Simulation summary

B27 TiSi, +1% biaxial strain in (001), no Poisson relaxation by r2SCAN meta-GGA => electronic DOS in a window of about ±0.2 eV centered on the Fermi energy 0.280 states/eV per atom, E_strained − E_unstrained 3.331 meV per atom, average in-plane stress (σxx + σyy)/2 (tensile > 0) 3.559 GPa